## Ga2TeSe (P63mc), two-dimensional (2D) nanosheet, 2 layers thick
HLE16 results
directionally averaged hole effective mass (harmonic mean): 3.080 mₑ

## Mo2Ta5 (I4/mmm)
r²SCAN results
electronic density of states near the Fermi level (within about 0.2 eV): 0.978 states/eV per atom